First-principles data

We ran LDA on CaZnCu4 (P-6m2) (remark: doubtful) and found that its excess enthalpy over a mechanical mixture of P6/mmm CaCu5 and P6/mmm CaZn5 is -11.50 meV/atom.